HSE06 run on Ca₄Ni₃Bi₈ (P4̄m2), neutral vacancy on the Ca sublattice (V_Ca) (11-fold site), 30-atom supercell, elemental reference states (remark: doubtful: it includes the strain energy of another functional's geometry) finished: E_f = 2.5 eV